Computed values

K2MnCl4Br2 [I4/mmm], +1.2% uniaxial strain along [001]; WC; net magnetization: 0.33 Bohr magnetons per atom
Fe3Co2PtNi2 [Fmmm]; PBEsol; net magnetization: 1.61 Bohr magnetons per atom